Computed values

When a neutral Pb-on-Te antisite (site 2 of 3) in PbGe3Te4 (Cm) (24-atom cell, from the pure elements) is calculated with MACE-MPA-0 (machine-learned potential), the defect formation energy is 1.42 eV. When the (11-20) trigonal Al1 Ga2 P3 surface (P3m1, trigonal) (7.8 Å film) is calculated with PET-MAD-S 1.6 (machine-learned potential), the surface energy is 0.92 J/m². We ran DFT (PBEsol) on the (110) cubic Nb1 Ru2 Ti1 surface (Fm-3m, cubic) (6.6 Å film) and found that its work function is 4.61 eV. When nickel substituting for silicon (site 1 of 2) in trigonal Ba1 Si4 Sr1 (P-3m1, trigonal) (1 in 16) is calculated with DFT (PBE), the density of states within about 0.4 eV of the Fermi level is 0.382 states/eV per atom.